LAK on r2SCAN geometries predicts that an O atom (bonded to 2 In and 2 Zn; 4.00 Å from the defect) at interstitial H (charge -1; as H on metal; nearest metals Zn at 2.0 Å, In at 2.0 Å, Zn at 2.0 Å, Zn at 2.3 Å and Zn at 3.1 Å) in amorphous In-Zn oxide (In:Zn = 2:1) (remark: such values missed their lab check; a learned potential made the glass; it may ionize in a larger cell; usually not the lowest form at this charge; the sign means little, as η is near 1) has a C_Q (e²qQ/h) of ¹⁷O of 1.74 MHz.
DFT-r2SCAN gives C on As's site next to a vacancy of Ga in zinc-blende GaAs [F-43m] (net spin 2 μB at charge -2 and 1 μB at charge -3) (remark: the pair isn't bound at some charges; such values missed their lab check) an E(q = -2, R_eq of q = -3) − E(q = -2, R_eq of q = -2) of 0.09 eV, a dimensionless Huang–Rhys coupling constant S for the defect relaxing in charge state -2 from its charge -3 geometry of 6.4, an effective vibrational energy ħΩ of the charge -2 state along the -2/-3 configuration coordinate of 12 meV, an E(q = -3, R_eq of q = -2) − E(q = -3, R_eq of q = -3) of 0.12 eV, a dimensionless Huang–Rhys coupling constant S for the defect relaxing in charge state -3 from its charge -2 geometry of 8.0 and an effective vibrational energy ħΩ of the charge -3 state along the -2/-3 configuration coordinate of 13 meV.
r2SCAN + one-dimensional multiphonon theory with HSE06 coupling predicts that the complex formed by a Zr-for-Si substitution and a Ge-for-Si substitution in α-quartz O2Si [P3_221] (net spin 0 μB at charge 0 and 1 μB at charge -1) (remark: the same atoms are lower as another defect; the pair isn't bound at some charges; one vibration describes it poorly; from an extrapolated curve; such values missed their lab check badly, and real capture can be far faster) has a direct multiphonon-emission cross section for conduction-band electron capture at 300 K, q = 0 of 5.3e-21 cm².
RPBE//rev-vdW-DF2 predicts that the reaction HCOOH* → HCOO* + H* on Ir(111) precovered with 1.9 acac per nm² (1.61 nm² cell, acac: acetylacetonate) has an E_a from the adsorbed reactant of 0.21 eV and an activation energy of the reverse reaction from the separately adsorbed products of 0.67 eV.
finite-field PBEsol predicts that those unreacted Si-H bonds that were held in place (7 per cell) around the step Si-H* + MoO2Cl2 → Si-MoO2Cl* + HCl on H–Si(110) (one Si–H bond per surface Si) (1.3 nm² cell) (remark: not checked against measurements; another conformer than in r2SCAN+rVV10; the product may have lower forms; each bond is taken as a local mode) has a total IR absorption intensity of these bonds' stretches in the step's product state (E-field along the surface normal) of 25 km/mol.
r2SCAN on r2SCAN+rVV10 geometries predicts that a surface O atom (bonded to H and Zr, and to Zr of the adsorbate; 0.3 Å above the adsorbate-free surface's top heavy atom) beside intact adsorbed Zr(NEtMe)4 on hydroxylated (-111) surface of monoclinic ZrO2 with 4.5 bridging OH groups per nm² (coverage 0.75 per nm²) (remark: a bond of the surface opens) has a ground-state Bader charge of O of -1.29 e and a QTAIM charge of O in the presence of the core hole, including the hole's charge of -0.83 e.
r2SCAN molecular dynamics gives one impact of a neutral 25 eV Ar atom on free sheet of graphene (incident along the normal, aimed at a point 0.1 Å from the highest C atom, on a line that passes 0.10 Å from C at the top and 1.36 Å from C at the top, slab at 0 K) (remark: not checked against measurements; one trajectory, not a mean) a final number of broken substrate bonds of 0.00.
RPBE at r2SCAN's lattice predicts that Al on In's site next to W on In's site in bixbyite In2O3 [Ia-3] (charge +3, C1 symmetry) has a minimum Al-O bond distance at the defect site of 1.825 Å.
r2SCAN+rVV10 predicts that one Nb atom on free-standing pristine monolayer 1T-SnS2 (remark: this method missed its lab check; may not be converged; a lower state that displaces an atom of the sheet isn't counted) has an E_sheet + E_free atom − E_sheet+atom at the most stable site of 5.49 eV and a lowest-energy-site energy with respect to bulk niobium of 1.27 eV.
r2SCAN+rVV10 predicts that the reaction GeH4(g) → GeH3* + H* (dissociative adsorption; GeH3 goes to the Al adatom and H to the N rest atom) at an adatom and the nearest rest atom (bare Al and bare N) on clean AlN(000-1) surface with aluminum adatoms in a (2×2) arrangement (1.00 nm² cell) (remark: this method missed its lab check on barriers; no saddle was found; the barrier from the intact adsorbed state is unknown) has a forward barrier from the beginning of the reaction path of 0.00 eV.
r2SCAN-D4/SMD//B3LYP-D4 with 12 explicit outer waters gives the aqueous complexation of the [Fe(NO3)(H2O)5]⁺ cation by the NO3⁻ anion to produce [Fe(NO3)2(H2O)3] + 2 H2O (ligand, in any protonation state: nitrate) (remark: the same calculation in ωB97M-V/SMD missed its lab check; the method's mean absolute error on like measurements is 2.9 log units) a log K for binding at 25 °C of 4.8.
DFT-r2SCAN predicts that an O atom (bonded to 2 In and 1 Zn; 3.66 Å from the defect) at an O vacancy holding one H (charge -1; as H on metal; the missing O was bonded to 3 In and 1 Zn; nearest metals In at 2.0 Å, Zn at 2.2 Å, In at 2.3 Å, In at 2.3 Å and Ga at 3.0 Å) in a-InGaZnO (In:Ga:Zn = 3:1:1) (remark: not checked against measurements; a learned potential made the glass; it may ionize in a larger cell; metals trap two of the electrons, and in HSE06 such forms are almost never as stable as charge +1; includes a lasting rearrangement of the glass; without the cell's charged background, about 0.2 eV higher per unit of positive charge; with the core hole its sign may differ) has an O 1s BE shift (initial state only) vs. mean O BE of the defect-free film of -0.13 eV and an initial-state O 1s core-level binding energy shift relative to the same atom in the defect-free structure of -0.19 eV.
HSE06 on r2SCAN+rVV10 geometries gives sphalerite-structure GaN:(Sr,Zr) with 12.5 at.% Sr and 12.5 at.% Zr relative to all cations (stress-free, one quasi-random Ga36Sr6Zr6N48 cell) (remark: not checked against measurements) a VBO vs. wurtzite phase, anion-site alignment of -0.24 eV and a ΔE_c relative to wurtzite (anion-aligned) of -0.09 eV.
r2SCAN+rVV10//rev-vdW-DF2 predicts that the reaction SiH3CH3* → CH3* + SiH3* on Ni/Si-terminated NiSi(111) precovered with 5.2 CH3 per nm² (1.16 nm² cell) (remark: the same calculation in rev-vdW-DF2 missed its lab check on clean surfaces' barriers; the barrier may be too high, as the path starts above the reactants' lowest state; the layer rearranges into a higher form than its reference, and a lower one may exist; the clean surface was searched harder than the layer; it binds differently on the clean surface) has a coverage-induced shift of the transition-state energy from its clean-surface value, both relative to the gas phase of 0.41 eV.
LAK on r2SCAN geometries predicts that a Zn atom (bonded to 5 O; 2.78 Å from the defect) at interstitial H (charge +1; as a hydroxyl; nearest metals In at 2.5 Å, Ga at 2.5 Å, In at 2.6 Å, In at 2.7 Å and Zn at 2.8 Å) in amorphous In-Ga-Zn oxide (In:Ga:Zn = 3:1:2) (remark: such values missed their lab check; a learned potential made the glass) has a C_Q (e²qQ/h) of ⁶⁷Zn of 26.1 MHz.
DFT (LDA) predicts that cation–anion codoped Pca2₁ ZrO2 (La on 3.12% of cation sites, H on 1.56% of anion sites) (stress-free, one quasi-random Zr31LaO63H cell, single domain, axis 1 the long one and 3 along the polarization as counted from fluorite) (remark: not checked against measurements) has a piezoelectric charge coefficient (d33) of -3.6 pm/V, a piezoelectric charge coefficient (d31) of -0.8 pm/V, a piezoelectric charge coefficient (d32) of -2.8 pm/V, a piezoelectric charge coefficient (d15) of -2.0 pm/V, a piezoelectric charge coefficient (d24) of 8.5 pm/V and an effective piezoelectric coefficient d33,f of a clamped film along c of -4.91 pm/V.
G0W0@ωB97X-D3(BJ)//ωB97X-D3(BJ) gives gaseous HNsBu2 (name: di-sec-butylamine) an E_B of occupied level 1 (numbered from the HOMO, degenerate levels grouped) of 8.6 eV, an E_B of occupied level 2 (numbered from the HOMO, degenerate levels grouped) of 11.3 eV, an E_B of occupied level 3 (numbered from the HOMO, degenerate levels grouped) of 11.6 eV, an E_B of occupied level 4 (numbered from the HOMO, degenerate levels grouped) of 11.9 eV, an E_B of occupied level 5 (numbered from the HOMO, degenerate levels grouped) of 12.1 eV and an E_B of occupied level 6 (numbered from the HOMO, degenerate levels grouped) of 12.2 eV.
PBEsol ΔSCF on r2SCAN+rVV10 geometries gives a surface Hf atom (bonded to 4 O, and to 2 O of the adsorbate; 0.7 Å below the adsorbate-free surface's top heavy atom) beside reacted hexafluoroacetylacetone (enol) (split into C5HF6O2 (on Hf and O) and H (on O)) on bare monoclinic-phase HfO2 (001) substrate (coverage 0.95 per nm²) (remark: its lab check passed, but had no case like this; the surface is metastable, as it has a lower form; its calibration, in a metal, may not carry over; other products may be lower; less sure for a transition metal in a compound) a Hf 4f7/2 core-level binding energy (CLBE, from the surface's pre-adsorption vacuum level, aligned to one measured peak) of 21.51 eV.
DFT-HSE06 gives Fe on Ga's site next to In on Ga's site in β-Ga2O3 [C2/m] (charge 0, spin 5/2, on the Ga site with 6 O at a mean 2.00 Å and the Ga site with 6 O at a mean 2.00 Å, about C1 symmetry, nucleus: Ga with 4 O at 1.82 to 1.85 Å, 3.35 Å from the atom with the most spin) (remark: the isotropic part lacks core polarization) a smallest-magnitude principal value of the ⁶⁹Ga hyperfine tensor of 5.98 MHz, an intermediate-magnitude principal value of the ⁶⁹Ga hyperfine tensor of 6.55 MHz and a principal value of A(⁶⁹Ga) with the greatest magnitude of 8.95 MHz.
PBEsol on rescaled r2SCAN geometries gives one N atom captured by the Nb monovacancy in Al3Nb [I4/mmm] (N next to 5 Al, including the vacancy's formation, N taken from N2 gas, removed Nb referred to the pure element) (remark: not checked against measurements) a solution energy without ZPE correction of 1.79 eV and a solution energy with zero-point vibrational energy (ZPVE) evaluated at the r2SCAN level of 1.80 eV.
DFT-r2SCAN gives an O atom (bonded to 3 In and 1 Zn; 3.42 Å from the defect) at an O vacancy with one H 4.6 Å away (charge -1; as H on metal; the missing O was bonded to 3 In and 1 Zn; the metals nearest to the vacant site are In at 1.7 Å, In at 2.3 Å, In at 2.5 Å, In at 2.5 Å and Zn at 3.5 Å) in amorphous In-Zn oxide (In:Zn = 1:1) (remark: such values missed their lab check; a learned potential made the glass; it may ionize in a larger cell; metals trap two of the electrons, and in HSE06 such forms are almost never as stable as charge +1) a C_Q (e²qQ/h) of ¹⁷O of -1.43 MHz and an asymmetry η_Q of the quadrupole coupling tensor of 0.77.
DFT-r2SCAN gives the complex formed by a N-for-O substitution and a Mg-for-Al substitution in alpha-Al2O3 (charge +1, C1 symmetry, atom: the defect's Mg, with 5 O and 1 N as neighbours) a largest eigenvalue of the on-site force-constant matrix (all other atoms held fixed) of 29.1 eV/Å², an intermediate principal value of the onsite force-constant tensor Φ_ii (all other atoms clamped) of 14.7 eV/Å² and an on-site force constant along the softest direction (all other atoms fixed) of 12.0 eV/Å².
DFT-r2SCAN predicts that an O atom (neighbours Ga at 1.89 Å (which has 5 O), Zn at 1.96 Å (3 O), Zn at 1.97 Å (4 O), Zn at 2.02 Å (4 O); 2.76 Å from the defect) at an O vacancy holding one H (charge +1; as H on metal; the missing O was bonded to 1 Ga and 2 Zn; nearest metals Ga at 1.7 Å, Zn at 1.9 Å, Zn at 3.3 Å, Zn at 3.3 Å and Ga at 3.3 Å) in amorphous gallium-zinc oxide (1:2 Ga:Zn) (remark: not checked against measurements; a learned potential made the glass; without the cell's charged background, about 0.2 eV higher per unit of positive charge; with the core hole its sign may differ) has an O 1s BE shift (initial state only) vs. mean O BE of the defect-free film of 0.06 eV and an initial-state O 1s core-level binding energy shift relative to the same atom in the defect-free structure of 0.38 eV.
RPBE on r2SCAN geometries gives Os diffusion via vacancies in RhSi [Pnma] (on Rh's site, paired with a vacancy of Rh, axes b < a < c) (remark: not checked against measurements; activation energies built on it missed their lab check) an activation energy for migration in the [010] direction of 3.01 eV, an upper estimate of the hopping barrier for two-dimensional migration within the (001) plane of 3.11 eV, an upper bound on the migration barrier for three-dimensional diffusion of 3.87 eV and an energy of the highest solute–vacancy exchange transition state above the lowest-energy solute–vacancy pair of 3.01 eV.
RPBE//r2SCAN+rVV10 gives the reaction Si2Cl6(g) → Si2Cl5* + Cl* (dissociative adsorption; the two halves go to facing atoms of two dimer rows) at whichever two nearby dimer atoms give the lowest path (bare Ge and bare Ge) on clean Ge(001)-2×1 (2.56 nm² cell) (remark: r2SCAN+rVV10 missed its lab check on barriers) a forward barrier from the beginning of the reaction path of 0.31 eV, an energy of the transition state above the separated reactants of 0.85 eV, an activation energy of the reverse reaction of 1.13 eV and an overall reaction barrier, maximum energy rise from any state to a subsequent state of 0.85 eV.
r2SCAN+rVV10 predicts that a short-circuited capacitor of tetragonal P4mm BaTiO3 (001) between a SrO-terminated SrRuO3(001) bottom electrode and a Pt(001) top electrode (17 cation planes thick, ending in TiO2, cubic perovskite SrRuO3 and fcc Pt strained to fit the film, abrupt single-domain model, polarized away from the top interface, planes counted from the interface that the polarization points away from) (remark: not checked against measurements) has a mean net Bader charge on the cations of cation layer 13 of 2.29 e, a mean net Bader charge on the cations of cation layer 14 of 1.56 e, a mean net Bader charge on the cations of cation layer 15 of 2.29 e, a mean net Bader charge on the cations of cation layer 16 of 1.56 e and a mean net Bader charge on the cations of cation layer 17 of 2.28 e.
PBEsol on HSE06 geometries gives an O vacancy with added H (charge -1; 1.5 Å into the amorphous HfO2 from the interface; nearest its centre are H at 0.0 Å, Hf at 2.0 Å and Hf at 2.1 Å) in a stack of bilayer of a-HfO2 on top of a-SiO2 (remark: atoms' shifts narrowly missed their lab check; one small model of the interface) a defect-induced initial-state Hf 4f core-level shift for one atom 2.0 Å from the defect center of -0.09 eV, a defect-induced initial-state Hf 4f core-level shift for one atom 2.1 Å from the defect center of -0.26 eV, a defect-induced initial-state Hf 4f core-level shift for one atom 2.2 Å from the defect center of -0.40 eV, a defect-induced initial-state O 1s core-level shift for one atom 2.3 Å from the defect center of 0.19 eV, a defect-induced initial-state O 1s core-level shift for one atom 2.4 Å from the defect center of -0.46 eV and a defect-induced initial-state O 1s core-level shift for one atom 2.5 Å from the defect center of -0.42 eV.
r2SCAN+rVV10 predicts that the reaction Al-O + HF → Al-F + H-O of one molecule with one Al-O bond in amorphous MgAl2O4 network (at one 1.84 Å bond picked for a low transition state, with the attacked Al bonded to 5 O, and the leaving O to 2 Al and 1 Mg at angles of 94° and 141° to the bond, in the product) (remark: a learned potential made the glass; other bonds change too; the attacked bond doesn't fully break) has a q_Bader(attacked Al) of 2.52 e, a QTAIM charge of the leaving O atom of -1.49 e, a Bader charge of the molecule-derived F of -0.88 e and a q_Bader(transferred H) of 0.62 e.
HSE06 at r2SCAN's lattice gives the complex formed by H at an interstitial site and antisite P on the In sublattice in cubic InP [F-43m] (charge +1, C3v symmetry, local vibrational mode: the highest of 9 found about its light atoms, mainly a stretch of P-H) (remark: further local modes may be missing) a harmonic frequency calculated in the 64-atom host supercell with one k-point of 2335 cm⁻¹.
optB88-vdW//rev-vdW-DF2 predicts that the formation of HCO* and OH* from HCOOH* on ruthenium (0001) precovered with CH2CHCHCH2 at an areal density of 2.0 × 10¹⁴ cm⁻² (1.02 nm² cell) (remark: the same calculation in rev-vdW-DF2 missed its lab check on clean surfaces' barriers) has an E_a from the adsorbed reactant of 0.34 eV and a coverage-induced shift of the transition-state energy from its clean-surface value, both relative to the gas phase of 0.00 eV.
DD-PBE0 on HSE06 geometries predicts that a Zn-for-Ti substitution in tetragonal O3SrTi (charge -1, spin 1/2, about C1 symmetry, nucleus: Zn with 6 O at 2.04 to 2.15 Å, part of the defect, 2.15 Å from the atom with the most spin) (remark: this charge is never the stable one; some of the distortion may be the host's own; the isotropic part lacks core polarization) has a ⁶⁷Zn Fermi contact parameter a of -9.49 MHz and a ⁶⁷Zn dipolar hyperfine coupling T (A∥ = a_iso + 2T) of 3.20 MHz.
transition-state theory on r2SCAN+rVV10 gives the reaction Zr-O + NH3 → Zr-NH2 + H-O of one molecule with one Zr-O bond in amorphous Zr2Al2O7 network (at one 2.03 Å bond picked for a low transition state and for a low product, with the attacked Zr bonded to 7 O, and the leaving O to 1 Al and 2 Zr at angles of 104° and 129° to the bond) (remark: not checked against measurements; a learned potential made the glass; other bonds change too; includes the molecule's move from another atom, where it may react more easily; the attacked bond doesn't fully break; no tunnelling or back reaction) a log₁₀ A (pre-exponential factor A in s⁻¹, with zero-point correction, 25 °C) of 14.9, a log₁₀ A (pre-exponential factor A in s⁻¹, with zero-point correction, 400 °C) of 13.9 and a log₁₀ A (pre-exponential factor A in s⁻¹, with zero-point correction, 900 °C) of 13.7.